trigonal mercury zinc sulfide HgZn3S4 (11-20) [P3m1], t_film = 7.7 Å
functional: DFT-LDA
EA: 4.30 eV

tetragonal CaAg5In intermetallic [I-4m2], neutral vacancy on the In sublattice (V(In)), 28-atom supercell
functional: DFT (r2SCAN)
average DOS within approximately ±0.4 eV of the Fermi level: 0.333 states/eV per atom

FePt3Ga [C2/c], (100) surface, 6.5 Å film
functional: HISS
remark: doubtful
spin polarization near the Fermi level: 1.33 %

tetragonal ScRhAu2 intermetallic [I-4m2], (100) facet, t_film = 8.1 Å
functional: BLYP
remark: doubtful: it includes the strain energy of another functional's geometry
γ_surf: 1.16 J/m^2

monoclinic Zr7C3N4 [Cm], Si on the C site (Si(C)) (site 2 of 3), 1/9 substitution
functional: DFT (r2SCAN)
average DOS within approximately ±0.4 eV of the Fermi level: 0.242 states/eV per atom

orthorhombic vanadium niobium molybdenum telluride V2NbMoTe8 [Pmm2]
functional: hybrid DFT (HSE06)
remark: doubtful: the cells may be in different spin or electronic states, so their differences needn't come from the stated change
average DOS within approximately ±0.4 eV of the Fermi level: 0.251 states/eV per atom
spin polarization near the Fermi level: 0.27 %
max. atomic spin moment ms: 1.752 Bohr magnetons

tetragonal niobium telluride Nb5Te4 [I4/m]
functional: LAK
average DOS within approximately ±0.4 eV of the Fermi level: 0.562 states/eV per atom

Y3Cu4Ga4 [Immm]
functional: PET-MAD-S 1.6 (machine-learned potential)
cell volume per atom: 17.8 Å^3/atom

monoclinic rubidium thallium sulfide RbTlS [C2/m], neutral vacancy on the Tl sublattice (V(Tl)), relative to the pure elements, supercell of 36 atoms
functional: vdW-DF-cx
remark: doubtful: it includes the strain energy of another functional's geometry
formation energy E_f: 1.44 eV

tetragonal Sc3Zr intermetallic [P4/mmm], (110) facet, t_film = 11.3 Å
functional: hybrid DFT (HSE06)
calculated Eg: 0.00 eV

Au3In4Bi3 [P3m1], (11-20) surface, 6.7 Å film
functional: r2SCAN+SOC
work function Φ: 4.15 eV

La2RuZn4 [P4/nmm], (100) surface, 7.1 Å film
functional: DFT (r2SCAN)
γ_surf: 1.04 J/m^2

rhombohedral Cd4ZnSe2Te3 [R3m]
functional: PET-OMat-S+D3(BJ) (machine-learned potential)
single-crystal elastic constant C44: 12.04 GPa
νH: 0.353
isotropic aggregate VP: 3.341 km s⁻¹
aggregate shear-wave velocity VS: 1.593 km s⁻¹
ΘD (elastic): 170.0 K

hexagonal zirconium monoxide, Pt on the Zr site (Pt(Zr)) (3-fold site), Pt doping level: 16.7%
functional: hybrid DFT (HSE06)
average DOS within approximately ±0.4 eV of the Fermi level: 0.150 states/eV per atom

HfTe5 [Cmcm], Sn substituting for Hf, 1 in 6
functional: DFT (r2SCAN)
remark: doubtful: it includes the strain energy of another functional's geometry
substitution energy: 3.75 eV

tetragonal Hg4S2SeTe [I-42m], I on the Te site (I(Te)), 1/4 substitution
functional: DFT (PBEsol)
substitution energy: -0.21 eV